Calculated properties

r2SCAN run on zinc-blende ZnS [F-43m] finished: ΔE relative to the WZ phase = -2.54 meV/atom